Computed values

[GGA-PBEsol] AlGa5N6 [P31m], (10-10) surface plane, slab thickness = 4.8 Å: mean distance to the nearest neighbour = 1.859 Å, distance between the film's outermost nuclei = 3.249 Å, shortest distance between two atoms = 1.837 Å
[GGA-PBE] NiRu [R-3m], (10-10) surface plane, slab thickness = 6.1 Å: mean distance to the nearest neighbour = 2.505 Å, distance between the film's outermost nuclei = 5.080 Å, shortest distance between two atoms = 2.444 Å
[GGA-PBEsol] GeIrPtSi [P21/m], (010) surface plane, slab thickness = 5.4 Å: mean distance to the nearest neighbour = 2.379 Å, distance between the film's outermost nuclei = 3.686 Å, shortest distance between two atoms = 2.333 Å
[r2SCAN meta-GGA] antifluorite Li2O, (111) surface plane, slab thickness = 5.3 Å: mean distance to the nearest neighbour = 1.971 Å, distance between the film's outermost nuclei = 3.917 Å, shortest distance between two atoms = 1.966 Å
[GGA-PBE] trigonal Te, (0001) surface plane, slab thickness = 7.9 Å (remark: doubtful): mean distance to the nearest neighbour = 2.760 Å, shortest distance between two atoms = 2.760 Å
[GGA-PBEsol] NbO4Ti [Cmmm], (100) surface plane, slab thickness = 9.9 Å: mean distance to the nearest neighbour = 1.918 Å, distance between the film's outermost nuclei = 9.118 Å, shortest distance between two atoms = 1.817 Å
[GGA-PBE] hexagonal WC [P-6m2], (11-20) surface, 8.8 Å film: mean distance to the nearest neighbour = 2.137 Å, distance between the film's outermost nuclei = 7.096 Å, shortest distance between two atoms = 2.044 Å
[r2SCAN+D3(BJ)] SnGeS2Se2 [Pm], sheet, 2 layers: mean distance to the nearest neighbour = 2.510 Å, height between the outermost atoms = 9.048 Å, mean spacing of the layers = 6.056 Å
[GGA-PBE] AlN2Sc [P3m1], (11-20) surface plane, slab thickness = 6.7 Å: mean distance to the nearest neighbour = 1.898 Å, distance between the film's outermost nuclei = 5.235 Å, shortest distance between two atoms = 1.822 Å
[GGA-PBEsol] As2GaIn, (100)-cut slab, thickness ≈ 12 Å, indexed as {11-20} in the underlying hexagonal cell, P substituted for the outermost As: mean distance to the nearest neighbour = 2.453 Å, height between the outermost atoms = 10.82 Å, distance from a replaced site to the nearest atom of the rest of the film = 2.303 Å
[GGA-PBE] CdSb4Zn [F222], (110) surface plane, slab thickness = 9.2 Å: mean distance to the nearest neighbour = 2.769 Å, distance between the film's outermost nuclei = 9.036 Å, shortest distance between two atoms = 2.620 Å
[GGA-PBE] Sc5AlN6 [C2/m], (100) surface, 4.7 Å film: mean distance to the nearest neighbour = 2.125 Å, distance between the film's outermost nuclei = 2.963 Å, shortest distance between two atoms = 2.085 Å
[GGA-PBE] InTe [P63/mmc], (10-10) surface plane, slab thickness = 11.2 Å: mean distance to the nearest neighbour = 3.069 Å, distance between the film's outermost nuclei = 9.853 Å, shortest distance between two atoms = 3.037 Å
[GGA-PBE] Ge5Pb [C2/m], (001) surface plane, slab thickness = 9.8 Å: mean distance to the nearest neighbour = 2.567 Å, distance between the film's outermost nuclei = 8.848 Å, shortest distance between two atoms = 2.471 Å
[GGA-PBE] Au, (001) surface plane, slab thickness = 6.2 Å: mean distance to the nearest neighbour = 2.916 Å, distance between the film's outermost nuclei = 4.095 Å, shortest distance between two atoms = 2.916 Å
[GGA-PBEsol] Mo2W3 [C2/m], (110) surface plane, slab thickness = 12.6 Å: mean distance to the nearest neighbour = 2.627 Å, distance between the film's outermost nuclei = 11.42 Å, shortest distance between two atoms = 2.538 Å
[GGA-PBE] hexagonal O2SY2 [P-3m1], (11-20) surface plane, slab thickness = 3.8 Å: mean distance to the nearest neighbour = 2.230 Å, distance between the film's outermost nuclei = 2.103 Å, shortest distance between two atoms = 2.095 Å
[GGA-PBEsol] WC-type MoP, (11-20) surface plane, slab thickness = 9.6 Å: mean distance to the nearest neighbour = 2.407 Å, distance between the film's outermost nuclei = 8.296 Å, shortest distance between two atoms = 2.360 Å
[GGA-PBE] AgTe2Se [I4/mmm], (100) surface, 11.7 Å film: mean distance to the nearest neighbour = 2.840 Å, distance between the film's outermost nuclei = 9.650 Å, shortest distance between two atoms = 2.768 Å
[GGA-PBEsol] OsSbSe [P21/c], (001) surface plane, slab thickness = 11.8 Å: mean distance to the nearest neighbour = 2.468 Å, distance between the film's outermost nuclei = 10.02 Å, shortest distance between two atoms = 2.368 Å
[GGA-PBE] AlCuNi [P3m1], (11-20) surface plane, slab thickness = 6.7 Å: mean distance to the nearest neighbour = 2.421 Å, distance between the film's outermost nuclei = 5.762 Å, shortest distance between two atoms = 2.333 Å
[GGA-PBE] InN4ScY2 [Cm], (010) surface plane, slab thickness = 6.8 Å: mean distance to the nearest neighbour = 2.147 Å, distance between the film's outermost nuclei = 5.282 Å, shortest distance between two atoms = 2.052 Å
[GGA-PBE] GePd2Si [Pmn21], (100) surface plane, slab thickness = 7.0 Å: mean distance to the nearest neighbour = 2.434 Å, distance between the film's outermost nuclei = 5.197 Å, shortest distance between two atoms = 2.362 Å
[GGA-PBE] Ge2PbSi [Pmn21], (100) surface plane, slab thickness = 6.3 Å: mean distance to the nearest neighbour = 2.506 Å, distance between the film's outermost nuclei = 5.194 Å, shortest distance between two atoms = 2.403 Å
[GGA-PBEsol] Co2HfSi2 [I4/mmm], (100) surface plane, slab thickness = 7.4 Å: mean distance to the nearest neighbour = 2.315 Å, distance between the film's outermost nuclei = 5.859 Å, shortest distance between two atoms = 2.177 Å
[GGA-PBE] BiGa2Sb [R3m], (11-20) surface plane, slab thickness = 8.9 Å: mean distance to the nearest neighbour = 2.710 Å, distance between the film's outermost nuclei = 7.531 Å, shortest distance between two atoms = 2.682 Å
[GGA-PBEsol] GeO4Si [Cmmm], (100) surface plane, slab thickness = 12.1 Å: mean distance to the nearest neighbour = 1.772 Å, distance between the film's outermost nuclei = 11.75 Å, shortest distance between two atoms = 1.689 Å
[GGA-PBE] Ti2SiGe [C2/m], (010) surface, 5.5 Å film: mean distance to the nearest neighbour = 2.637 Å, distance between the film's outermost nuclei = 3.936 Å, shortest distance between two atoms = 2.560 Å
[r2SCAN meta-GGA] RuIr [R-3m], (11-20) surface, 6.7 Å film: mean distance to the nearest neighbour = 2.579 Å, distance between the film's outermost nuclei = 5.129 Å, shortest distance between two atoms = 2.563 Å
[GGA-PBEsol] corundum-type In2O3 [R-3c], (0001) surface plane, slab thickness = 7.3 Å: mean distance to the nearest neighbour = 2.065 Å, distance between the film's outermost nuclei = 4.902 Å, shortest distance between two atoms = 1.990 Å
[rev-vdW-DF2] CdI2-type Br2Fe [P-3m1], ultrathin sheet, 2-layer: mean distance to the nearest neighbour = 2.602 Å, height between the outermost atoms = 9.244 Å, mean spacing of the layers = 6.225 Å
[GGA-PBEsol] InNbNi2 [P4/mmm], (110) surface plane, slab thickness = 6.6 Å: mean distance to the nearest neighbour = 2.541 Å, distance between the film's outermost nuclei = 4.799 Å, shortest distance between two atoms = 2.417 Å